HfZrTi2Ta4Ge4 [Amm2, no. 38]
functional: GGA-PBEsol
remark: doubtful: the cell and its end members may not have kept one structure
ΔH_mix relative to HfTiTa2Ge2 (I4mm) and ZrTiTa2Ge2 (I4mm): 0.206 meV per atom